DFT results

r²SCAN gives a Si dangling-bond site (backing atoms Si, Si, O) with incorporated hydrogen in the vicinity of the interface of HfSiO4 with (001)-oriented Si (0.6 Å inside the Si from interface 2, where its bottom (001) surface meets HfSiO4) (remark: one site in one model; this method missed its lab check) a Si–H bond length in charge state 0 of 1.477 Å, a harmonic Si-H stretch wavenumber, charge state 0 of 2268 cm-1, an anharmonic ν(Si-H), q = 0 of 2208 cm-1, a harmonic ν(Si-D) at q = 0 of 1632 cm-1 and an anharmonic Si-D stretching frequency, charge state 0 of 1601 cm-1.